Simulation summary

crystal & space group & functional & remark & onset of direct absorption at 1 per μm [eV] & calculated onset above band gap [eV] & onset of direct absorption at 10 per μm [eV] & direct absorption at 589 nm [per μm] & efficiency of an ideal solar cell 0.5 μm thick by direct absorption [%] \\
\hline
Cs2TlTaO4 & Imm2 & r2SCAN shifted to the HSE06 gap & - & 5.13 & 0.36 & 5.15 & 0.00 & 0.0 \\
CuNpO2(TeO3)2 & P-1 & r2SCAN+rVV10 shifted to the HSE06 gap & - & 3.11 & 0.27 & 3.62 & 0.00 & 3.2 \\
GaTc3O12 & R3c & r2SCAN shifted to the HSE06 gap & - & 4.80 & 0.02 & 4.87 & 0.00 & 0.0 \\
NH4Al(CO3)(OH)2 & Pnma & r2SCAN+rVV10 shifted to the HSE06 gap & - & 8.11 & 0.72 & 8.34 & 0.00 & 0.0 \\
RbNaLiBr3 & C2/m & r2SCAN+rVV10 shifted to the HSE06 gap & - & 5.41 & 0.05 & 6.37 & 0.00 & 0.0 \\
Sr3BiO3Cl3 & Pnma & r2SCAN shifted to the HSE06 gap & - & 5.23 & 0.02 & 5.25 & 0.00 & 0.0 \\
C10H21Br2N3 & P21 & r2SCAN+rVV10 shifted to the HSE06 gap & - & 5.24 & 0.03 & 5.57 & 0.00 & 0.0 \\
Al4GeO8 & C2/m & r2SCAN shifted to the HSE06 gap & - & 6.60 & 0.64 & 7.27 & 0.00 & 0.0 \\
Gd2SiO4Te & Pbcm & r2SCAN shifted to the HSE06 gap & - & 2.83 & 0.01 & 3.89 & 0.00 & 6.5 \\
C12H9BrN2O2S & P-1 & r2SCAN+rVV10 shifted to the HSE06 gap & - & 3.53 & 0.13 & 3.63 & 0.00 & 1.1 \\
LiBaInF6 & P-31c & r2SCAN shifted to the HSE06 gap & - & 8.05 & 0.31 & 8.43 & 0.00 & 0.0 \\
C14H16N14Zn & C2/m & r2SCAN+rVV10 shifted to the HSE06 gap & - & 5.07 & 0.29 & 5.74 & 0.00 & 0.0 \\
KIn2NpI6 & R3 & r2SCAN+rVV10 shifted to the HSE06 gap & - & 3.63 & 0.73 & 4.09 & 0.00 & 1.4 \\
C22H14O & P-1 & r2SCAN+rVV10 shifted to the HSE06 gap & - & 3.29 & 0.07 & 3.38 & 0.00 & 2.1 \\
K3ErY2Se6 & C2/m & r2SCAN+rVV10 shifted to the HSE06 gap & 4f levels left out & 3.62 & 0.86 & 3.70 & 0.00 & 0.6 \\
Tl3Bi2Cl9 & P321 & r2SCAN shifted to the HSE06 gap with spin–orbit coupling & - & 2.99 & 0.21 & 3.20 & 0.00 & 4.3 \\